With DFT-r2SCAN, we obtain for CrB (space group Cmcm) an electronic density of states near the Fermi level (within about 0.2 eV) of 0.596 states/eV per atom and an avg. Fermi velocity vF of 3.649 10⁵ m/s.

With CHGNet 0.3.0 (machine-learned potential), we obtain for the (001) facet of Ta3Ge5Si (space group C2) (6.8 Å thick layer) a surface energy σ of 0.8 J/m2.

Calculations on a neutral vacant Ti site (site 2 of 3) in Ti3VSi2C2 (space group P3m1) (supercell of 32 atoms) with DFT-r2SCAN yield an electronic density of states near the Fermi level (within about 0.4 eV) of 0.449 states/eV per atom.

With DFT-PBE, we obtain for In2GaSb3 (space group I-4m2) an a of 4.579 Å and a cell length c of 19.66 Å.

With PBE+D3(BJ), we obtain for a Bi atom occupying a W lattice site (site 1 of 2) in NbW2MoS8 (space group P3m1) (1 out of 6) an energy of substitution of 5.3 eV.

With DFT-r2SCAN, we obtain for the (111) facet of cubic diamond (C) (6.2 Å layer with hydrogen surface passivation) an ionization energy of 3.9 eV.

With DFT-PBEsol, we obtain for a Cl atom occupying a N lattice site (next to 3 Ti and 3 V) in ZrTiVN3 (space group P3m1) (8.33% Cl doping) an electronic density of states near the Fermi level (within about 0.4 eV) of 0.404 states/eV per atom, a spin polarization near the Fermi level of 4.95 %, a net spin magnetization integrated over the cell of 0.282 Bohr magnetons and a largest local magnetic moment (spin contribution) of 0.692 Bohr magnetons.

Calculations on the (11-20) facet of CoCu (space group P-6m2) (7.4 Å thick layer) with WC yield an electronic density of states near the Fermi level (within about 0.2 eV) of 1.099 states/eV per atom, a spin polarization near the Fermi level of -72.52 % and a largest local magnetic moment (spin contribution) of 1.818 Bohr magnetons.

With DFT-PBEsol, we obtain for a neutral H interstitial defect in MgZn2O3 (space group P2/m) (48-atom cell, chemical potentials of the pure elements) (remark: doubtful: it includes the strain energy of another functional's geometry) a defect formation enthalpy ΔHf of 1.6 eV.

With DFT-r2SCAN, we obtain for the (001) surface of rock-salt YbS (space group Fm-3m) (11.3 Å film) a surface energy σ of 0.7 J/m2.

With DFT-PBEsol, we obtain for the (100) facet of TiNiSi2 (space group Pmn21) (7.6 Å thick layer) an electronic density of states near the Fermi level (within about 0.2 eV) of 0.465 states/eV per atom.

Calculations on KAuS (space group Cmcm) with DFT-PBEsol yield a calculated largest spacing between adjacent energy levels near the Fermi level of 1.922 eV and a calculated HOMO-LUMO gap of 1.922 eV.

With DFT-PBE, we obtain for a neutral H interstitial defect in ScIn3N4 (space group Pm-3m) (32-atom cell, chemical potentials of the pure elements) (remark: doubtful: it includes the strain energy of another functional's geometry) a defect formation enthalpy ΔHf of 1.6 eV.

With PET-MAD-S 1.6 (machine-learned potential), we obtain for Mg2GeSiN4 (space group Pc) a compression modulus of 167 GPa.

Calculations on the (110) facet of TaVC2 (space group P4/mmm) (6.5 Å thick layer) with DFT-PBEsol yield an electronic density of states near the Fermi level (within about 0.2 eV) of 0.638 states/eV per atom.

Calculations on a sheet of LaOI (space group P4/nmm) (N = 2 layers) with revPBE+D3(BJ) yield an ionization energy of 6.4 eV.

With rSCAN, we obtain for a sheet of GeBiSbSe4 (space group R3m) (1-layer) (remark: doubtful: it includes the strain energy of another functional's geometry) an E_f of -0.3 eV/atom.

Calculations on the (010) surface of Al2Se3 (space group Cc) (10.0 Å film) with PBE0@PBE yield a calculated band gap of 3.5 eV. In experiments on bulk Al2Se3 (α, monoclinic, Cc), the band gap is 3.1 eV.

Calculations on a neutral Al interstitial in ScAl3C3 (space group P63/mmc) (42-atom cell, chemical potentials of the pure elements) with PET-OMat-S (machine-learned potential) yield a defect formation enthalpy ΔHf of 3.7 eV.

Calculations on the (110) facet of MgLiSn (space group F-43m) (4.5 Å thick layer) with AM05 yield a calculated band gap of 0.0 eV.

With DFT (LDA), we obtain for the (110) facet of CuSn4 (space group Ccce) (11.1 Å thick layer) (remark: doubtful: it includes the strain energy of another functional's geometry) a surface energy σ of 0.6 J/m2.

With rev-vdW-DF2, we obtain for a sheet of CoI2 (space group P-3m1) (1 layer) an electronic density of states near the Fermi level (within about 0.2 eV) of 0.874 states/eV per atom, a spin polarization near the Fermi level of 99.10 % and a largest local magnetic moment (spin contribution) of 0.893 Bohr magnetons.

With DFT-r2SCAN, we obtain for a neutral Ru vacancy in Ru (space group Fm-3m) (27-atom cell) an electronic density of states near the Fermi level (within about 0.4 eV) of 1.044 states/eV per atom.

Calculations on the (010) facet of TiW (space group Cmmm) (9.1 Å thick layer) with DFT-PBE yield a work function Φ of 4.6 eV.

With revPBE+D3(BJ), we obtain for a neutral Ga-on-Te antisite (site 1 of 2) in Ga2TeSe (space group P3m1) (32-atom cell, from the pure elements) (remark: doubtful: it includes the strain energy of another functional's geometry) a defect formation enthalpy ΔHf of 2.1 eV.

Calculations on Ba2Sr2HfZr3O12 (space group P-1) with DFT-r2SCAN yield a V/N of 14 Å³ per atom.

With DFT-PBE, we obtain for the (11-20) facet of AgCuZn3 (space group P3m1) (8.5 Å thick layer) (remark: doubtful) an electronic density of states near the Fermi level (within about 0.2 eV) of 0.359 states/eV per atom.

With optB88-vdW, we obtain for a Bi atom occupying a Nb lattice site (site 1 of 5) in Ta3Nb5N8 (space group Pm) (1 out of 10) an electronic density of states near the Fermi level (within about 0.4 eV) of 0.233 states/eV per atom.

Calculations on CaGa2GeTe (space group P63mc) with DFT-PBE yield a minimum optical phonon frequency ω_min at the Γ point (imaginary modes negative) of 30.58 cm-1.

Calculations on a neutral N interstitial in WMoN2 (space group Imm2) (32-atom cell) with DFT-PBE yield a maximum host-atom displacement of 0.365 Å.

Calculations on the (110) facet of Ti2HgSn (space group Pmmm) (4.8 Å thick layer) with DFT-r2SCAN (remark: doubtful: it includes the strain energy of another functional's geometry) yield a surface energy σ of 1.1 J/m2.

With DFT (LDA), we obtain for a (010) film of Fe3Co (slab thickness ca. 8 Å, Miller indices {110} referred to the underlying cubic lattice) an electronic density of states near the Fermi level (within about 0.2 eV) of 0.962 states/eV per atom, a spin polarization near the Fermi level of -47.83 % and a largest local magnetic moment (spin contribution) of 2.749 Bohr magnetons.